Calculated properties

* interstitial Mg atom in normal-density a-SiO<sub>2</sub> generated by bond switching, defect charge 0, energetically preferred site of each cell, arithmetic mean over cells: HSE06 on r²SCAN geometries (remark: not checked against measurements; the glass is a bond-switching model) solution energy (against a free Mg atom) -0.80 eV
* α-As2Te3 [C2/m], Zn on As's site, on the 4i site with 6 Te neighbours at a mean 2.88 Å, in the growth that favours it most, with chemical potentials relative to the elements of -1.07 eV for Zn and -0.02 eV for As: r²SCAN+rVV10 with HSE06 band edges (remark: not checked against measurements) formation energy with Fermi level at valence band top (charge +1) 1.02 eV, formation energy with Fermi level at valence band top (charge -1) 1.06 eV, formation energy with Fermi level in mid gap 0.68 eV
* α-Al<sub>2</sub>O<sub>3</sub>, tantalum on the aluminum site (Ta<sub>Al</sub>), direction-averaged, defect charge +2, carrier-phonon scattering not included: HSE06 (partly with r²SCAN force constants) + T-matrix and Boltzmann transport (remark: the same calculation in r2SCAN missed its lab check on dopants that give free carriers; the defect's scattering is probably a little low; may not be converged in the phonon mesh) threshold defect concentration (lowering the lattice thermal conductivity at 300 K by 10%) 1.3e+19 cm⁻³, threshold defect concentration (lowering the lattice thermal conductivity at 300 K by 50%) 2.3e+20 cm⁻³
* Ir self-diffusion along the coincidence interface of Ir(111) with Ti(0001), coincidence lattice with 16:13 surface cells, θ = 13.9°, ε(Ti) = 2.7%, 2.7%: RPBE (remark: the same calculation in r2SCAN missed its lab check; an idealized interface; metastable, as the host can rebuild around the defect; the interface's composition is only metastable; a lower structure of the clean boundary exists) formation energy of the Ir vacancy 1.06 eV, formation energy of the Ir self-interstitial -0.07 eV
* amorphous oxide of In and Zn in the atomic ratio 1:3, O atom (of a hydroxyl; neighbours Zn at 1.98 Å (which has 4 O), Zn at 2.05 Å (4 O), Zn at 2.21 Å (4 O); H at 0.969 Å; 0.97 Å from the defect) at interstitial H (charge +1; as a hydroxyl; nearest metals Zn at 2.4 Å, Zn at 2.4 Å, Zn at 2.5 Å, Zn at 2.9 Å and Zn at 2.9 Å): HSE06 on r²SCAN geometries (remark: such values missed their lab check; a learned potential made the glass) quadrupole coupling C_Q of ¹⁷O -6.03 MHz, field-gradient asymmetry η 0.67
* SiHCH<sub>3</sub>* → CH<sub>3</sub>* + SiH* on W(110): harmonic transition-state theory on RPBE//rev-vdW-DF2 log10 of the forward rate constant in s⁻¹ (200 °C) -0.8, log10 of the forward rate constant in s⁻¹ (300 °C) 1.4, log10 of the forward rate constant in s⁻¹ (400 °C) 3.1, log10 of the backward rate constant in s⁻¹ (300 °C, per site at unit coverages) 3.8
* O vacancy decorated with 2 F atoms near the amorphous Al<sub>2</sub>O<sub>3</sub>/amorphous InGaZn<sub>4</sub>O<sub>7</sub> interface, 0.2 Å into the a-InGaZn<sub>4</sub>O<sub>7</sub> from interface 2: HSE (remark: one site in one model; not checked against measurements) binding energy (positive if bound) relative to 2 separate atoms of interstitial F 7.0 Å into the amorphous InGaZn4O7 (Fermi level at the CBM of amorphous InGaZn4O7) 1.52 eV
* gas-phase reaction Rh(tfac)3 → Rh(tfac)2 + tfac, tfac: trifluoroacetylacetonato: PBE0-D3(BJ) Rh-O distance to the leaving ligand in the reactant 1.990 Å, total Wiberg-Mayer bond order to the leaving ligand 0.84, Bader charge on the leaving ligand in the reactant -0.52 e, electronic dissociation energy to unrelaxed fragments 445 kJ/mol
* Mg in place of Ti paired with a vacancy of O at the head-to-tail 90° domain wall on (101) in tetragonal PbTiO3, charge 0, defect at (0.5, 0.5, 0.5) and (0.5, 0.5, 0) of the non-polar parent's cell, one defect per 89 Å² of wall: HSE06 on r²SCAN+rVV10 geometries (remark: not checked against measurements) binding energy to the wall (positive if they attract) 0.403 eV, size of its energy difference between the two domains 0.085 eV
* an O vacancy in amorphous Ga-Zn oxide (Ga:Zn = 1:2): HSE (remark: a learned potential made the glass; not checked against measurements) standard deviation over sites of the lowest single-hop barrier (charge +2, the vacancy moves) 0.32 eV
* freestanding (001)-oriented HfO<sub>2</sub> thin film 6 cation layers thick, cut from the ferroelectric orthorhombic Pca2_1 phase, polar axis c, in-plane lattice relaxed, with areas as cut, with 1 × (OH⁻ added on the positive face and H⁺ added on the negative face) per 26 Å² cell: r²SCAN+rVV10 (remark: not checked against measurements) spacing between cation layers 1 and 2 (counted from the polarization's positive face) 2.420 Å, spacing between cation layers 2 and 3 (counted from the polarization's positive face) 2.514 Å, spacing between cation layers 3 and 4 (counted from the polarization's positive face) 2.510 Å, spacing between cation layers 4 and 5 (counted from the polarization's positive face) 2.535 Å, spacing between cation layers 5 and 6 (counted from the polarization's positive face) 2.489 Å
* amorphous phase of In-Ga-Zn-O with 10:1:1 cation stoichiometry, In atom (bonded to 4 O; to 5 O without the defect; 3.63 Å from the defect) at an O vacancy holding one H (charge +1; as H on metal; the missing O was bonded to 4 In; nearest metals In at 2.1 Å, In at 2.2 Å, In at 2.3 Å, In at 2.6 Å and In at 3.5 Å): HSE06 on r²SCAN geometries (remark: such values missed their lab check, which had only other elements; a learned potential made the glass) quadrupole coupling C_Q of ¹¹⁵In -312 MHz
* beta-Ga2O3 [C2/m], Cr on Ga's site, on the 4i site with 6 O neighbours at a mean 2.00 Å: DD-RSH-CAM (remark: less sure for a partly filled d or f shell; the carriers may be the host's own; a charge may not be stable; the host's gap may be too wide; this method missed its lab check) transition level above valence band (+3/+2) 0.59 eV, transition level below conduction band (+3/+2) 5.15 eV
* Si-doped monoclinic Hf<sub>0.5</sub>Zr<sub>0.5</sub>O<sub>2</sub> (P21/c) with 6.25% of cation sites substituted, on a (001) polar-phase template at -2% epitaxial strain, in its own energetically favored orientation, one Hf<sub>15</sub>Zr<sub>15</sub>Si<sub>2</sub>O<sub>64</sub> quasirandom configuration: r²SCAN+rVV10 (remark: not checked against measurements; the monoclinic phase is strongly distorted) calculated band gap (counting any defect levels) 4.56 eV
* antipolar orthorhombic Pbca Hf<sub>0.5</sub>Zr<sub>0.5</sub>O<sub>2</sub> with a germanium cation fraction of 6.25%, on a (001) polar-phase template at 0% epitaxial strain, in its own energetically favored orientation, one Hf<sub>15</sub>Zr<sub>15</sub>Ge<sub>2</sub>O<sub>64</sub> quasirandom configuration: r²SCAN+rVV10 volume per cation site 33.02 Å³, mean in-plane stress (positive if tensile) 1.6 GPa
* CdTe [F-43m], intrinsic SF on (111), 2% in-plane biaxial compression: LDA on r²SCAN geometries step in an electron's potential energy across the fault (going towards the cation face) -0.007 eV
* Zn substituting for Cu at the (101)[010] symmetric tilt grain boundary in θ-CuAl2, 1.08 solute atoms per nm²: r²SCAN + Landauer transport (remark: this method missed its lab check on pure metals' clean boundaries; a lower structure of the clean boundary exists; the solute hardly binds there; the solute's site lies off the boundary plane; may not be converged) specific resistance added to the clean boundary's 0.019 fΩ m², specific resistance 0.688 fΩ m², mean electron reflection probability 40.2 %, Landauer conductance per area 0.5841 ×10¹⁵ S/m²
* monolayer of MoS2, one impact of a neutral 15 eV Ar atom, incident along the normal, aimed at a point 0.1 Å from the middle of the widest gap between the top atoms, on a line that passes 1.73 Å from S at the top and 1.87 Å from S at the top, slab at 0 K: r²SCAN molecular dynamics (remark: one trajectory, not a mean) kinetic energy of the atoms that stay (at the run's end, after 182 fs) 4.99 eV, gain in potential energy (at the run's end, after 182 fs) 4.17 eV, energy carried off by the damping that stands for the surrounding solid (at the run's end, after 182 fs) 0.23 eV
* wurtzite AlN with B on 16.7% of the cation sites, (0001) film at -3% biaxial strain, one quasi-random Al40B8N48 cell, lowest unconstrained path found for polarization reversal in 48 formula units: GGA-PBEsol (remark: not checked against measurements) switching barrier 85.5 meV per formula unit
* the gas-phase reaction Fe(CO)4(OH2) → Fe(CO)3(OH2) + CO: PBE0-D3(BJ) (remark: this method missed its lab check; a ground state's spin is unsure) bond dissociation enthalpy at 298 K 98.7 kJ/mol, reaction entropy at 298 K and 1 bar 191 J/(mol K)
* bare TiN(100), reaction [Cl]* + Ru(EtCp)2 → EtCp* + [Cl]Ru(EtCp) (Ru(EtCp)2 = bis(ethylcyclopentadienyl)ruthenium) at a full inhibitor layer of chlorotrimethylsilane (bound by SiMe3Cl → SiC3H9* + Cl*; 2.2 per nm²), 1.78 nm² cell, gas at 10 Pa: transition-state theory on optB88-vdW//r²SCAN+rVV10 (remark: not checked against measurements; from a constrained structure, not a true saddle; the reference layer relaxed to a lower form; with estimated vibrations) Arrhenius activation energy of the reaction from the adsorbed state (250 °C) 3.33 eV, log10 of the rate constant of the reaction from the adsorbed state in s⁻¹ (250 °C) -18.6, log10 of the reaction probability per collision (250 °C) -36.9
* lanthanum and niobium co-doped tetragonal-phase HfO<sub>2</sub> (P42/nmc), at 6.25% and 6.25% of cation sites, respectively, on a (001) polar-phase template at -2% epitaxial strain, in its own energetically favored orientation, one Hf<sub>28</sub>La<sub>2</sub>Nb<sub>2</sub>O<sub>64</sub> quasirandom configuration: DFT-LDA (remark: the same calculation in r2SCAN+rVV10 missed its lab check; the tetragonal cell is distorted, and is tetragonal only on average) mean static permittivity (at fixed strain) 32.9, static permittivity normal to the film (at fixed strain, with its fourfold axis along the film's normal) 20.0, lowest principal static permittivity (at fixed strain) 20.0, middle principal static permittivity (at fixed strain) 37.5, highest principal static permittivity (at fixed strain) 41.3
* C [Fd-3m], under a constant hydrostatic pressure of 8 GPa, in tension along [100], other stresses relaxed, stress and strain counted from the hydrostatic state: RPBE true tensile stress (at 1% tensile strain) 10.3 GPa, true tensile stress (at 2.5% tensile strain) 25.5 GPa, true tensile stress (at 5% tensile strain) 49.9 GPa, true tensile stress (at 7.5% tensile strain) 73.0 GPa, true tensile stress (at 10% tensile strain) 94.6 GPa, true tensile stress (at 12.5% tensile strain) 114.6 GPa
* gas-phase DEA reaction C<sub>2</sub>F<sub>3</sub> + e⁻ → CF<sub>2</sub>C⁻ + F, parent molecule: trifluorovinyl radical: CCSD(T)//ωB97X-D3(BJ) (remark: not checked against measurements) thermochemical threshold energy at 0 K 2.14 eV
* aqueous [GeCl5(H2O)]⁻, octahedral, singlet: ωB97M-V/SMD//B3LYP-D4 with no outer waters HOMO energy -9.746 eV, LUMO energy (may be a diffuse state) -0.511 eV, continuum solvation energy -216.2 kJ/mol, dipole moment (about the center of mass) 6.54 D
* adsorbate-free Cu (111) facet, surface Cu atom (bonded to 9 Cu, and to I of the adsorbate; level with the adsorbate-free surface's top heavy atom; one of 2 alike) beside intact adsorbed CH3I, surface coverage 1.14 nm⁻²: r²SCAN on r²SCAN+rVV10 geometries Bader charge of Cu (ground state) 0.03 e, Bader charge of Cu (with the core hole, counting its charge) 0.53 e
* gaseous MoCl(OMe)⁻, sextet, anion of: chloro(methoxo)molybdenum: ωB97X-D3(BJ) Hirshfeld charge on the Mo atom 0.05 e, Hirshfeld charge on the Cl atom -0.53 e, Hirshfeld charge on the methoxo ligand -0.52 e, Hirshfeld spin population on the Mo atom 4.66, Hirshfeld spin population on the Cl atom 0.15, Hirshfeld spin population on the methoxo ligand 0.19
* an adlayer of atomic B on Ni(111), 0.85 nm² cell: RPBE//rev-vdW-DF2 (remark: not checked against measurements; lies above a mixture of thinner and denser layers in rev-vdW-DF2) mean formation energy per adsorbate (16.5 per nm², against BH3(g) and H2(g)) -0.85 eV, mean formation energy per adsorbate (18.9 per nm², against BH3(g) and H2(g)) -0.86 eV
* Ge dangling-bond defect of the Ge_2O≡Ge type near the interface of Al<sub>2</sub>O<sub>3</sub> on Ge(001), 0.3 Å into the Ge from interface 2, the lower (001) face of Ge against Al2O3, total charge 0, reaction: Ge• + HF → Ge-F + H: HISS (remark: one path at one site in one model; the released atom ends up bonded, not free; not checked against measurements) reverse barrier 0.22 eV
* CoSi<sub>2</sub> [Fm-3m], free-standing [100] nanowire (d = 1.64 nm), 90 atoms per unit cell, composition Co<sub>30</sub>Si<sub>60</sub>, T = 300 K, transport along the wire axis: r²SCAN (remark: not checked against measurements; partly reconstructed from the ideal cut; the k-mesh may miscount a channel) ballistic conductance (Fermi level shifted by -0.2 eV) 10.6 G₀, ballistic conductance (Fermi level shifted by -0.1 eV) 9.03 G₀, ballistic conductance (Fermi level shifted by +0.1 eV) 9.09 G₀, ballistic conductance (Fermi level shifted by +0.2 eV) 7.05 G₀
* gaseous SiOBr, name: bromooxosilicon: CCSD(T)//ωB97X-D3(BJ) adiabatic ionization energy 9.01 eV
* decomposition of surface-bound BH<sub>2</sub> to surface-bound BH and hydrogen adatom on Ir(111): non-spin-polarized r²SCAN+rVV10//rev-vdW-DF2 in VASP (remark: the same calculation in rev-vdW-DF2 missed its lab check; these minima needn't be the lowest) forward barrier from the local minimum just before the transition state 0.030 eV, reverse barrier from the local minimum just after the transition state 0.444 eV